tetragonal ZnGaAlSe₄ in I-4 | r2SCAN meta-GGA | volume: 24.2 Å³ per atom